Computed values

Within rMS-RPBEl, the (110) MgPdAuZn surface [No. 216] (6.6 Å thin film) is found to have a workfunction of 4.23 eV.